When ZnRh2O4 [Fd-3m] is calculated with r2SCAN shifted to the HSE06 gap, the refractive index at long wavelengths is 2.46, the electronic permittivity is 6.04, the refractive index at 589 nm is 2.61, the Abbe number is 11, the onset of direct absorption at 1 per μm is 3.06 eV and the computed onset above band gap is 0.16 eV.

We ran DFT (r2SCAN) on CaY2AgAu2In3 [Amm2] and found that its nearest neighbours (Ag–In) is 2.82 Å, its nearest neighbours (Au–In) is 2.91 Å, its nearest neighbours (Y–Au) is 3.05 Å and its nearest neighbours (Ca–Au) is 3.11 Å.

We ran DFT (r2SCAN) on Cu$_4$Ag$_3$ [I4/mmm] and found that its elastic constant (C11) is 159 GPa, its elastic constant (C12) is 102 GPa, its elastic constant (C13) is 122 GPa, its elastic constant (C33) is 139 GPa, its elastic constant (C44) is 62.8 GPa and its elastic constant (C66) is 50.4 GPa.

When CaZrWO$_6$ [P-31c] is calculated with DFT (r2SCAN), the mean Bader basin volume (Ca) is 12.5 Å³, the mean Bader basin volume (Zr) is 10.2 Å³, the mean Bader basin volume (W) is 8.6 Å³ and the mean Bader basin volume (O) is 15.0 Å³.